niobium tribromide (space group P-1, no. 2) / r²SCAN+rVV10 shifted to the HSE06 gap / refractive index (589 nm, 39° from c) 2.16 / principal refractive index at 589 nm (63° from a) 2.37 / refractive index at 589 nm for light polarized at 32° to b 3.59
calcium manganese copper germanide Ca2Mn3CuGe4 (space group P-4m2, no. 115) / r2SCAN / net magnetization 0.40 μB/atom
lanthanum titanium aluminum germanide LaTiAlGe2 (space group I-4m2, no. 119) / r2SCAN / La 5d contribution to N(E_F) in states per eV per La atom 0.81 / La 4f contribution to N(E_F) in states per eV per La atom 0.090 / Ti 3d contribution to N(E_F) in states per eV per Ti atom 1.13 / Al 3p contribution to N(E_F) in states per eV per Al atom 0.088 / Ge 4s contribution to N(E_F) in states per eV per Ge atom 0.013 / Ge 4p contribution to N(E_F) in states per eV per Ge atom 0.13
intermetallic La2Cu5Al5 (space group Pmmm, no. 47) / r2SCAN / E_form -0.45 eV/atom
silver nickel iridium fluoride AgNiIrF6 (space group P-31c, no. 163) / r²SCAN+U / ΔE to next VB (same spin) 0.00 eV
B1 Br3 Cs1 (space group Pnnm, no. 58) / r²SCAN + SOC / valence-band spin splitting 0.00 meV / valence-band linear Rashba/Dresselhaus spin-splitting coefficient 0.00 eV Å / spin splitting of the conduction band 0.00 meV / CB spin-splitting coefficient α 0.00 eV Å
Ag8 Se6 Te1 (space group Pmn2_1, no. 31) / r²SCAN shifted to the HSE06 gap / index of refraction along a at a wavelength of 589 nm 3.96 / refractive index n_b at 589 nm 3.73 / refractive index n_c at 589 nm 3.78
C2H2Cs2N10 (space group P2_12_12_1, no. 19) / r²SCAN+rVV10 shifted to the HSE06 gap / E_onset (direct absorption, α = 1/μm) 5.45 eV / calculated E_onset − E_g 0.05 eV / E_onset (direct absorption, α = 10/μm) 5.69 eV / 589 nm absorption coefficient due to k-conserving transitions 0.00 per μm / η_max of an ideal 0.5 μm thick solar cell (direct transitions only) 0.0 %